orthorhombic tantalum pentoxide (Ta2O5) (space group Pmmn, #59), (0 1 0) surface, t_film = 19.5 Å by PBE => electron affinity (EA) 4.32 eV [experiment: Ta2O5 (phase not stated): electron affinity 3.3 eV]
(1 1 0)-oriented alpha-copper indium diselenide surface, t_film = 8.3 Å by PBE+D3 => electron affinity (EA) 4.37 eV [experiment: CuInSe2 (chalcopyrite, I-42d): electron affinity 4.6 eV (p-type)]
Hg2Zn3S4Se (space group Imm2), (010) surface, 4.0 Å film by SCAN => electron affinity (EA) 3.74 eV
monoclinic lutetium niobate (LuNbO4) (space group P2/c, #13), (0 0 1) surface, t_film = 5.2 Å by PBEsol => electron affinity (EA) 3.35 eV
WSeTe, neutral Se monovacancy in a sheet, supercell of 36 atoms by HSE06 => electron affinity (EA) 3.58 eV
tetragonal lithium scandate (LiScO2) (space group P41212, #92), (0 0 1) surface, t_film = 8.2 Å by PBEsol => electron affinity (EA) 1.62 eV
InGaAlAs3 (space group Imm2), (010) surface, 10.4 Å film by LDA => electron affinity (EA) 4.31 eV
(1 1 0)-oriented B3 magnesium selenide surface, t_film = 10.5 Å by PBE+D3(BJ)+SOC => electron affinity (EA) 3.42 eV
SiGe (space group P3m1), (11-20) surface, 3.9 Å film, hydrogen-capped by PBEsol => electron affinity (EA) 2.91 eV
CdI2-type platinum diselenide, 2D sheet, 2L by PBE+D3(BJ) => electron affinity (EA) 4.58 eV
trigonal platinum disulfide (PtS2) (space group P-3m1, #164), 2D sheet, 5L by LDA => electron affinity (EA) 5.21 eV
(1 1 1)-oriented c-silicon surface, film thickness: 18.8 Å, termination: H by HSE06@PBE => electron affinity (EA) 3.60 eV
BPS4 (space group I-4), (100) surface, 13.2 Å film by PW91 => electron affinity (EA) 3.48 eV
(0 1 0)-oriented monoclinic ordered NbAs0.5P0.5 surface (space group Pc, #7), t_film = 14.3 Å by PBEsol => electron affinity (EA) 4.06 eV
monoclinic MoW2S3Se3 (space group Cm, #8), 2D sheet, 2L by HSE06 (remark: doubtful) => electron affinity (EA) 3.50 eV
4H-SnS2 (space group P63mc), sheet, 1 layer by r²SCAN+rVV10 => electron affinity (EA) 5.18 eV [experiment: SnS2 (P-3m1): electron affinity 4.24 eV]
monoclinic In3Se2S (space group Cm, #8), 2D sheet, 1 monolayer by r²SCAN+D3(BJ) (remark: doubtful) => electron affinity (EA) 4.29 eV
zinc-blende InSb (space group F-43m), (110) surface, 9.4 Å film by HSEsol => electron affinity (EA) 3.77 eV [experiment: electron affinity 4.59 eV (single crystal, (110) face, photoelectric threshold minus gap)]
(1 1 1)-oriented cubic rubidium sulfide surface, t_film = 18.1 Å by r2SCAN => electron affinity (EA) 0.76 eV
Pb2Be2MgS5 (space group C2/m), (100) surface, 12.9 Å film by HSE06@PBE => electron affinity (EA) 4.41 eV
CdO, (110) film, about 9 Å thick by HSE06@PBE => electron affinity (EA) 5.45 eV
Cd2ZnS3 (space group C2), (100) surface, 18.0 Å film by r2SCAN => electron affinity (EA) 4.25 eV
4H-gallium selenide, 2D sheet, 3L by PBE0@PBE => electron affinity (EA) 3.43 eV [experiment: GaSe (phase not stated): electron affinity 3.35 eV]
(1 0 0)-oriented tetragonal Al2GaAs3 surface (space group I-4m2, #119), t_film = 4.0 Å by LDA => electron affinity (EA) 3.82 eV
(11-20)-oriented delafossite CuLaO2 surface, t_film = 7.7 Å by LDA => electron affinity (EA) 1.88 eV
(10-10)-oriented cinnabar-type mercury selenide surface, t_film = 6.2 Å by r²SCAN+rVV10 => electron affinity (EA) 4.48 eV
ZnTe (space group F-43m), (110) surface, 12.9 Å film by RPBE => electron affinity (EA) 3.11 eV [experiment: ZnTe (F-43m): electron affinity 3.5 eV (approximate value)]
tetragonal cadmium indium selenide (CdIn2Se4) (space group I-42m, #121), (1 0 1) surface, t_film = 15.9 Å by HSE06@PBE => electron affinity (EA) 4.79 eV
(11-20)-oriented hexagonal YTeCl surface (space group P63mc, #186), t_film = 6.4 Å by PBEsol => electron affinity (EA) 3.46 eV
(11-20)-oriented rhombohedral ZnCdMg2O4 surface (space group R3m, #160), t_film = 4.7 Å by PBE => electron affinity (EA) 4.11 eV
ZnS, (10-10) film, about 10 Å thick, with Te for the outermost S by PW91 => electron affinity (EA) 3.35 eV
tungsten disulfide (WS2), 2D sheet by r2SCAN => electron affinity (EA) 4.00 eV